{"formula": "W5S4Se2Te4", "sg": "Cm", "case": "Sb substituting for W (next to 3 S, 2 Se and 1 Te), 10% Sb", "xc": "r²SCAN+D3(BJ)", "net μ_spin per cell [Bohr magnetons]": 0.998, "maximum spin magnetic moment on a single atom [Bohr magnetons]": 0.358}
{"formula": "monoclinic KO3Cl", "case": "chlorine-site tellurium (Te_Cl), 1 in every 8 substituted", "xc": "r²SCAN+D3(BJ)-ATM", "net μ_spin per cell [Bohr magnetons]": 1, "maximum spin magnetic moment on a single atom [Bohr magnetons]": 0.228}
{"formula": "ordered CdS0.25Se0.25Te0.5", "sg": "No. 160", "case": "neutral native cadmium interstitial (Cd_i), 32-atom host supercell", "xc": "PBEsol", "remark": "doubtful", "net μ_spin per cell [Bohr magnetons]": 0.197, "maximum spin magnetic moment on a single atom [Bohr magnetons]": 0.041}
{"formula": "RbKSe3", "sg": "No. 1", "case": "selenium-site arsenic (As_Se) (site 2 of 4), 1 in every 18 substituted", "xc": "PBE+D3", "remark": "doubtful", "net μ_spin per cell [Bohr magnetons]": 0.000, "maximum spin magnetic moment on a single atom [Bohr magnetons]": 0.000}
{"formula": "La2FeAlO6", "sg": "No. 148", "case": "neutral vacancy on the aluminum sublattice (V_Al), 40-atom host supercell", "xc": "LDA", "net μ_spin per cell [Bohr magnetons]": 17, "maximum spin magnetic moment on a single atom [Bohr magnetons]": 4.100}
{"formula": "Cd2ZnS2Se", "sg": "No. 156", "case": "sulfur-site arsenic (As_S) (next to 3 Cd and 1 Zn), 12.5% As-doped", "xc": "RPBE", "remark": "doubtful: the moment doesn't fit the electron count, so bands are partly filled on this k-mesh", "net μ_spin per cell [Bohr magnetons]": 0.778, "maximum spin magnetic moment on a single atom [Bohr magnetons]": 0.406}
{"formula": "ordered LiTa0.5Nb0.5O3", "sg": "No. 146", "case": "tantalum-site molybdenum (Mo_Ta), 1 in every 4 substituted", "xc": "WC", "net μ_spin per cell [Bohr magnetons]": 1, "maximum spin magnetic moment on a single atom [Bohr magnetons]": 0.578}
{"formula": "ordered Ge2.5Si0.5N4", "sg": "No. 82", "case": "neutral vacancy on the germanium sublattice (V_Ge) (site 1 of 2), 28-atom host supercell", "xc": "PBEsol", "net μ_spin per cell [Bohr magnetons]": 4, "maximum spin magnetic moment on a single atom [Bohr magnetons]": 0.259}
{"formula": "SrMn2O4", "sg": "C2/c", "case": "Ni substituting for Mn (site 1 of 2), 1 in 8", "xc": "r2SCAN", "net μ_spin per cell [Bohr magnetons]": 3, "maximum spin magnetic moment on a single atom [Bohr magnetons]": 3.135}
{"formula": "Sr2Ta2O7", "sg": "No. 227", "case": "neutral vacancy on the oxygen sublattice (V_O) (next to 4 Sr), 44-atom host supercell", "xc": "PBE", "remark": "doubtful: the moment doesn't fit the electron count, so bands are partly filled on this k-mesh", "net μ_spin per cell [Bohr magnetons]": 1.778, "maximum spin magnetic moment on a single atom [Bohr magnetons]": 0.053}
{"formula": "Mg6SnZnO8", "sg": "C2/m", "case": "Al substituting for Mg (site 1 of 3), 8.33% Al", "xc": "PBE", "remark": "doubtful: the moment doesn't fit the electron count, so bands are partly filled on this k-mesh", "net μ_spin per cell [Bohr magnetons]": 0.871, "maximum spin magnetic moment on a single atom [Bohr magnetons]": 0.198}
{"formula": "In3GaSe4", "sg": "P3m1", "case": "neutral Ga vacancy (site 2 of 2), 48-atom cell", "xc": "PBE+D3(BJ)", "remark": "doubtful: the moment doesn't fit the electron count, so bands are partly filled on this k-mesh", "net μ_spin per cell [Bohr magnetons]": 0.625, "maximum spin magnetic moment on a single atom [Bohr magnetons]": 0.029}
{"formula": "ScAlO3", "sg": "R3m", "case": "Ti substituting for Sc, 1 in 7", "xc": "PBEsol+U", "net μ_spin per cell [Bohr magnetons]": 1, "maximum spin magnetic moment on a single atom [Bohr magnetons]": 0.889}
{"formula": "ordered YSc0.5In1.5N3", "sg": "No. 5", "case": "nitrogen-site carbon (C_N) (site 3 of 3), 16.7% C-doped", "xc": "WC", "remark": "doubtful: the moment doesn't fit the electron count, so bands are partly filled on this k-mesh", "net μ_spin per cell [Bohr magnetons]": 0.886, "maximum spin magnetic moment on a single atom [Bohr magnetons]": 0.456}
{"formula": "ordered YTa0.5Nb0.5O4", "sg": "No. 5", "case": "neutral vacancy on the yttrium sublattice (V_Y) (site 1 of 2), 24-atom host supercell", "xc": "r2SCAN", "net μ_spin per cell [Bohr magnetons]": 3, "maximum spin magnetic moment on a single atom [Bohr magnetons]": 0.598}
{"formula": "ordered Mg0.8Zn0.2O", "sg": "No. 166", "case": "oxygen-site nitrogen (N_O) (site 3 of 3), 1 in every 20 substituted", "xc": "PBEsol", "remark": "doubtful", "net μ_spin per cell [Bohr magnetons]": 1.002, "maximum spin magnetic moment on a single atom [Bohr magnetons]": 0.376}
{"formula": "ordered Sn0.5Ge0.5O2", "sg": "No. 65", "case": "neutral vacancy on the germanium sublattice (V_Ge), 24-atom host supercell", "xc": "PBE", "net μ_spin per cell [Bohr magnetons]": 3.948, "maximum spin magnetic moment on a single atom [Bohr magnetons]": 0.480}
{"formula": "ordered Ge0.75Si0.25O2", "sg": "No. 148", "case": "germanium-site aluminum (Al_Ge), 1 in every 6 substituted", "xc": "r2SCAN", "net μ_spin per cell [Bohr magnetons]": 0.999, "maximum spin magnetic moment on a single atom [Bohr magnetons]": 0.097}
{"formula": "KH2N", "sg": "No. 11", "case": "neutral vacancy on the hydrogen sublattice (V_H), 32-atom host supercell", "xc": "PBE", "net μ_spin per cell [Bohr magnetons]": 1, "maximum spin magnetic moment on a single atom [Bohr magnetons]": 0.583}
{"formula": "ordered Ga0.75Al0.25P", "sg": "No. 38", "case": "neutral vacancy on the phosphorus sublattice (V_P) (next to 1 Al and 3 Ga), 32-atom host supercell", "xc": "r2SCAN", "remark": "doubtful: the moment doesn't fit the electron count, so bands are partly filled on this k-mesh", "net μ_spin per cell [Bohr magnetons]": 0.703, "maximum spin magnetic moment on a single atom [Bohr magnetons]": 0.063}
{"formula": "ordered CdS0.25Se0.75", "sg": "No. 8", "case": "selenium-site bismuth (Bi_Se) (site 1 of 3), 1 in every 12 substituted", "xc": "vdW-DF-cx", "remark": "doubtful: the moment doesn't fit the electron count, so bands are partly filled on this k-mesh", "net μ_spin per cell [Bohr magnetons]": 0.556, "maximum spin magnetic moment on a single atom [Bohr magnetons]": 0.260}
{"formula": "ordered Ba0.5Sr0.5TiO3", "sg": "No. 160", "case": "titanium-site iron (Fe_Ti) (site 2 of 2), 1 in every 8 substituted", "xc": "PBEsol", "remark": "doubtful", "net μ_spin per cell [Bohr magnetons]": 3.926}
{"formula": "Ca2NI", "sg": "No. 166", "case": "neutral vacancy on the iodine sublattice (V_I), 28-atom host supercell", "xc": "PBEsol", "net μ_spin per cell [Bohr magnetons]": 1, "maximum spin magnetic moment on a single atom [Bohr magnetons]": 0.012}
{"formula": "Sr2NiTeO6", "sg": "No. 87", "case": "strontium-site lanthanum (La_Sr), 1 in every 10 substituted", "xc": "r2SCAN", "remark": "not the ground state", "net μ_spin per cell [Bohr magnetons]": 9.074, "maximum spin magnetic moment on a single atom [Bohr magnetons]": 1.576}